Q: What does MACE-MPA-0 (machine-learned potential) give for Al2 N1 P1 (space group P3m1)?
A: The elastic stiffness c44 is 53.89 GPa.

Q: What does DFT-PBE give for Pb1 Si1 Ti2 (space group Pmn21)?
A: The calculated band-gap energy is 0.00 eV.